First-principles data

crystal  case  theory  remark  core-level Ga 2p binding-energy shift (relative to its element's mean in the defect-free film) [eV]
InGaZnO4 (amorphous)  Ga atom (with a share of the trapped electrons; neighbours O at 1.89, 1.89 and 2.02 Å; nearest metal Zn at 2.38 Å; 1.96 Å from the defect) at an O vacancy (charge 0; the missing O was bonded to 1 In, 1 Ga and 2 Zn; nearest metals Zn at 1.5 Å, Ga at 2.0 Å, Zn at 2.3 Å, In at 2.9 Å and Ga at 3.3 Å)  HSE06 ΔSCF on r2SCAN geometries  not checked against measurements; a learned potential made the glass  -0.70